Computed values

crystal & space group & case & functional & remark & ⁶⁷Zn principal hyperfine coupling constant (smallest in magnitude) [MHz] & middle ⁶⁷Zn A-tensor principal value (ordered by magnitude) [MHz] & principal component of A(⁶⁷Zn) with the largest absolute value [MHz] \\
\hline
w-AlN & - & Zn incorporated on the Al sublattice ($\mathrm{Zn_{Al}}$), charge +1, spin 1, about Cs symmetry, nucleus: Zn with 4 N at 1.92 to 2.15 Å, part of the defect, 2.12 Å from the atom with the most spin & hybrid DFT (HSE06) & the isotropic part lacks core polarization & -65.8 & -67.6 & -73.2 \\
InGaZnO4 & P2/m & W on In's site next to interstitial F, Ga and Zn ordered in rows, charge +1, spin 1/2, on the In site with 6 O at a mean 2.19 Å, about Cs symmetry, nucleus: Zn with 4 O at 1.96 to 2.05 Å, 3.52 Å from the atom with the most spin, mean of 2 alike & hybrid DFT (HSE06) & sensitive to the k-mesh; the isotropic part lacks core polarization & 1.64 & 1.69 & 2.09 \\